DFT results

| Crystal | Space group | System | Functional | Remark | Result |
|---|---|---|---|---|---|
| brownmillerite-type GaMnCa<sub>2</sub>O<sub>5</sub> (101) surface | Ima2, #46 | - | r2SCAN meta-GGA | - | surface energy per unit area 1.31 J/m^2 |
| orthorhombic Ta<sub>2</sub>YN<sub>4</sub> (130) surface | Cmcm, #63 | - | r2SCAN meta-GGA | - | work function φ 2.41 eV |
| orthorhombic ZnEr<sub>2</sub>S<sub>4</sub> | Pnma, #62 | - | HSE06 hybrid DFT | 4f levels left out | calculated lowest direct bandgap 3.33 eV; calculated fundamental gap including spin–orbit effects 3.28 eV |
| ZrNiGe2 | Pbam | (100) surface, no spin | r2SCAN meta-GGA | - | work function φ 4.51 eV |
| SrCo2(AsO4)2 | I41cd | neutral O vacancy | r²SCAN+U | - | change in total cell magnetization due to one vacancy 0.00 Bohr magnetons |
| HfMn2 | P63/mmc | - | r2SCAN meta-GGA | - | B<sub>0</sub> 85 GPa |
| trigonal Sc<sub>2</sub>YN<sub>3</sub> | P-3m1, #164 | interstitial magnesium atom (Mg<sub>i</sub>) | a hydrogen-like model (on r²SCAN's band mass) | a hydrogen-like estimate | donor level below the CBM 0.00 eV; trap depth of the deepest defect level, relative to the nearest band edge 0.00 eV |
| cubic V<sub>2</sub>TiO<sub>4</sub> | Fd-3m, #227 | - | r²SCANh | - | net spin moment 0.00 Bohr magnetons per atom |
| Tb2MgGe2 | P4/mbm | (301) surface | r2SCAN meta-GGA | - | work function φ 3.59 eV |
| NaGaTe2 | I4/mcm, #140 | (110)-oriented surface | the study of adsorption in HSE06 (starting from r²SCAN+rVV10's structures) | - | ΔE<sub>ads</sub>(CO) at the HSE06 level -0.15 eV |
| TaNi9Sb2 | P4/mmm | - | r2SCAN meta-GGA | the magnetic order is undecided | net spin moment 0.00 Bohr magnetons per atom |
| Bi2Ga2Te5 | P-3m1 | - | rev-vdW-DF2 | - | V/N 30.8 Å³ per atom |